Compound  Functional  Remark  Result
IrSi on Si(111), with segregated Al  r2SCAN with HSE06 band edges  this method failed its lab check  n-SBH 0.69 eV; p-SBH 0.43 eV
Pna21 LiB3O5(100) on R-3c RhF3(01-12)  r2SCAN+rVV10  -  separation work 1.26 J m-2; d_min (film–substrate) 1.84 angstrom; interfacial dipole energy -2.17 eV
WSe2/HfNCl bilayer  HSE06 with r2SCAN's spin-orbit shift  -  calculated energy gap of HfNCl 3.373 eV; calculated energy gap of WSe2 1.720 eV
In0.1875Ga0.8125As/Al0.25Ga0.75As heterojunction grown on In0.1875Ga0.8125As(001)  HSE06+SOC  -  conduction band offset (Al0.25Ga0.75As relative to In0.1875Ga0.8125As) 0.348 eV; valence band offset (In0.1875Ga0.8125As relative to Al0.25Ga0.75As) 0.101 eV; calculated energy gap of In0.1875Ga0.8125As 0.981 eV; calculated energy gap of Al0.25Ga0.75As 1.430 eV
MoSi2 contact on Si(111), with In segregation  r2SCAN  -  interface energy E_int 1.64 J m-2
ZrCu5 contact on 3C-SiC(100)  r2SCAN with HSE06 band edges  this method failed its lab check  n-SBH 0.66 eV; p-SBH 1.56 eV
YGa6 contact on ZnO(000-1)  r2SCAN  -  interface energy E_int -0.27 J m-2
VP4 contact on c-BN(001)  r2SCAN  -  interface energy E_int 4.21 J m-2
MAX-phase Ti2AlN(0001) grown on cubic CoAl2O4(111)  r2SCAN+rVV10  -  d_min (film–substrate) 1.91 angstrom; interfacial dipole energy 0.42 eV
P6/mmm LaZn5(11-21) on I-4 BAsO4(100)  r2SCAN+rVV10 with HSE06 band edges  this method failed a lab check: a barrier's change between two metals on one substrate  n-SBH 0.62 eV; p-SBH 6.12 eV
MoNi3 contact on GaN(000-1)  r2SCAN  -  interface energy E_int 2.09 J m-2
rhombohedral CuAlO2(01-12)/tetragonal Ba3In2O6(001) junction  r2SCAN+rVV10 with HSE06 band edges  -  valence band offset (CuAlO2 relative to Ba3In2O6) 1.14 eV; conduction band offset (CuAlO2 relative to Ba3In2O6) 2.52 eV
orthorhombic HfSi2(021) grown on tetragonal Nb5Se4(110)  r2SCAN+rVV10  -  separation work 1.20 J m-2; d_min (film–substrate) 2.49 angstrom; work function of HfSi2 minus that of Nb5Se4 1.12 eV
Al(111) on B-ended MgB2(0001) (aluminium diboride structure)  r2SCAN+rVV10  -  ideal work of separation (W_sep) 3.52 J m-2; work of adhesion W_ad (at most 2γ_metal) 2.06 J m-2; contact angle θ 0 degrees; equilibrium interface separation d_eq 1.90 angstrom
NiGe contact on H-terminated diamond(110)  r2SCAN with HSE06 band edges  this method failed its lab check  n-SBH 4.92 eV; p-SBH 0.38 eV
cuprite Cu2O(110) grown on rhombohedral Ca2PI(10-14)  r2SCAN+rVV10  -  separation work 1.54 J m-2; d_min (film–substrate) 2.11 angstrom; interfacial dipole energy 1.35 eV